Computed values

compound	space group	system	theory	remark	result
CsRbMnHgF6	F-43m	-	PBEsol+U	doubtful	electron effective mass 0.50 electron masses
ZrCo6Si2Ge4	P-6m2, #187	-	DFT (LDA)	-	theoretical band gap 0.0 eV
CoSe	P63/mmc, #194	-	DFT (LDA)	-	density of states within about 0.2 eV of the Fermi level 0.925 states/eV per atom
Hg2STe(11-20)	R3m, #160	film 4.3 angstroms in thickness	DFT (LDA)	-	electron affinity 4.1 eV